{"compound": "Al2SeS2", "space_group": "I4_1md", "method": "r2SCAN", "density [g/cm^3]": 2.66, "E_compound − E_competing phases [meV per atom]": -2, "E_coh [eV atom⁻¹]": 4.29}
{"compound": "In3AlP4", "space_group": "P-43m", "method": "r2SCAN", "density [g/cm^3]": 4.23, "E_compound − E_competing phases [meV per atom]": 9, "E_coh [eV atom⁻¹]": 3.50}
{"compound": "VNi15Ge4", "space_group": "P4/mmm", "method": "r2SCAN", "density [g/cm^3]": 9.23, "E_compound − E_competing phases [meV per atom]": 0, "E_coh [eV atom⁻¹]": 4.74, "density of states at the Fermi level [per eV per atom]": 0.26}
{"compound": "MgAg2Cd", "space_group": "Fm-3m", "method": "r2SCAN", "density [g/cm^3]": 8.00, "E_compound − E_competing phases [meV per atom]": -9, "E_coh [eV atom⁻¹]": 2.28, "density of states at the Fermi level [per eV per atom]": 0.26}
{"compound": "HfTiRh2", "space_group": "P4/mmm", "method": "r2SCAN", "density [g/cm^3]": 11.30, "E_compound − E_competing phases [meV per atom]": 61, "E_coh [eV atom⁻¹]": 6.31, "density of states at the Fermi level [per eV per atom]": 0.89}
{"compound": "Co10GaB3", "space_group": "Fm-3m", "method": "r2SCAN", "density [g/cm^3]": 8.27, "E_compound − E_competing phases [meV per atom]": 64, "E_coh [eV atom⁻¹]": 4.99, "density of states at the Fermi level [per eV per atom]": 0.92}
{"compound": "Rh7MoSe36Cl24", "space_group": "P1", "method": "r²SCAN+rVV10", "density [g/cm^3]": 4.23, "E_compound − E_competing phases [meV per atom]": 14, "E_coh [eV atom⁻¹]": 3.06}
{"compound": "ZnCN2", "space_group": "I-42d", "method": "r²SCAN+rVV10", "density [g/cm^3]": 3.42, "E_compound − E_competing phases [meV per atom]": -121, "E_coh [eV atom⁻¹]": 4.91}
{"compound": "BiAlTeO6", "space_group": "P312", "method": "r²SCAN+rVV10", "density [g/cm^3]": 6.87, "E_compound − E_competing phases [meV per atom]": 2, "E_coh [eV atom⁻¹]": 4.78}
{"compound": "Sc2SbTe", "space_group": "R-3m", "method": "r²SCAN+rVV10", "density [g/cm^3]": 5.59, "E_coh [eV atom⁻¹]": 4.68, "density of states at the Fermi level [per eV per atom]": 0.517}
{"compound": "SrCoRuO5", "space_group": "P2_1/c", "method": "r²SCAN+U", "density [g/cm^3]": 5.42, "E_compound − E_competing phases [meV per atom]": 60}
{"compound": "HfIrTe4", "space_group": "Pmn2_1", "method": "r²SCAN+D4", "density [g/cm^3]": 8.71, "density of states at the Fermi level [per eV per atom]": 0.307}
{"compound": "Mn5Ge", "space_group": "P2_1/m", "method": "r2SCAN", "density [g/cm^3]": 6.69, "E_compound − E_competing phases [meV per atom]": 43, "E_coh [eV atom⁻¹]": 3.40, "density of states at the Fermi level [per eV per atom]": 0.66}
{"compound": "Bi12In3CrO28", "space_group": "P1", "method": "r2SCAN", "density [g/cm^3]": 8.55, "E_compound − E_competing phases [meV per atom]": 71, "E_coh [eV atom⁻¹]": 4.00}
{"compound": "Rh5Pt4", "space_group": "I4/mmm", "method": "r2SCAN", "density [g/cm^3]": 16.48, "E_compound − E_competing phases [meV per atom]": 4, "E_coh [eV atom⁻¹]": 5.55, "density of states at the Fermi level [per eV per atom]": 1.63}
{"compound": "Ti8CN3", "space_group": "C2/m", "method": "r2SCAN", "density [g/cm^3]": 4.82, "E_compound − E_competing phases [meV per atom]": 37, "E_coh [eV atom⁻¹]": 6.20, "density of states at the Fermi level [per eV per atom]": 0.61}
{"compound": "Ti6MnRu5", "space_group": "Immm", "method": "r2SCAN", "density [g/cm^3]": 8.27, "E_compound − E_competing phases [meV per atom]": -5, "E_coh [eV atom⁻¹]": 5.96, "density of states at the Fermi level [per eV per atom]": 0.24}
{"compound": "half-Heusler ScNiSb", "method": "r²SCAN+rVV10", "density [g/cm^3]": 6.73, "E_compound − E_competing phases [meV per atom]": -235, "E_coh [eV atom⁻¹]": 4.94}
{"compound": "Nd4Bi3", "space_group": "I-43d", "method": "r2SCAN", "density [g/cm^3]": 8.78, "E_compound − E_competing phases [meV per atom]": 30, "density of states at the Fermi level [per eV per atom]": 0.70}
{"compound": "TaCoB", "space_group": "Pmmn", "method": "r2SCAN", "density [g/cm^3]": 12.80, "E_compound − E_competing phases [meV per atom]": 9, "E_coh [eV atom⁻¹]": 6.90, "density of states at the Fermi level [per eV per atom]": 0.28}
{"compound": "HgBe2Se3", "space_group": "Fdd2", "system": "no spin", "method": "r2SCAN", "density [g/cm^3]": 6.12, "E_coh [eV atom⁻¹]": 3.27}
{"compound": "Ag8Al8SeS15", "space_group": "C2", "method": "r2SCAN", "density [g/cm^3]": 3.98, "E_compound − E_competing phases [meV per atom]": 1, "E_coh [eV atom⁻¹]": 3.98}
{"compound": "As8Te3", "space_group": "R-3m", "method": "r²SCAN+rVV10", "density [g/cm^3]": 6.06, "E_compound − E_competing phases [meV per atom]": 46, "E_coh [eV atom⁻¹]": 2.87, "density of states at the Fermi level [per eV per atom]": 0.08}
{"compound": "FeVSbO6", "space_group": "P42nm", "method": "r²SCAN+U+rVV10", "density [g/cm^3]": 5.67, "E_compound − E_competing phases [meV per atom]": -6}